Within r²SCAN+rVV10, C12H8ClNO2S2 in P-1 is found to have a Vzz(N) of -2.23 ×10²¹ V/m², a ηQ(N) of 0.42, an absolute value of eQV_zz/h at the nitrogen nucleus of 1.10 MHz, a highest nuclear quadrupole resonance frequency of nitrogen of 0.943 MHz, a Vzz(Cl) of 34.3 ×10²¹ V/m² and a ηQ(Cl) of 0.10.
Within r2SCAN meta-GGA, Ce3AlCrS7 in P63 is found to have a Vzz(Al) of -0.37 ×10²¹ V/m², a ηQ(Al) of 0.00, an absolute value of eQV_zz/h at the aluminum nucleus of 1.33 MHz, a highest nuclear quadrupole resonance frequency of aluminum of 0.398 MHz, a Vzz(Cr) of 0.58 ×10²¹ V/m² and a ηQ(Cr) of 0.00.
Within r2SCAN meta-GGA, YNiRuGe2 in I-4m2 is found to have a Vzz(Y) of -3.12 ×10²¹ V/m², a ηQ(Y) of 0.00, a Vzz(Ni) of -1.36 ×10²¹ V/m², a ηQ(Ni) of 0.00, an absolute value of eQV_zz/h at the nickel nucleus of 5.32 MHz and a highest nuclear quadrupole resonance frequency of nickel of 2.66 MHz.
Within r2SCAN meta-GGA, Ca2MgIrO6 in C2/m is found to have a Vzz(Ca) of -2.53 ×10²¹ V/m², a ηQ(Ca) of 0.47, an absolute value of eQV_zz/h at the calcium nucleus of 2.50 MHz, a highest nuclear quadrupole resonance frequency of calcium of 0.523 MHz, a Vzz(Mg) of -0.36 ×10²¹ V/m² and a ηQ(Mg) of 0.73.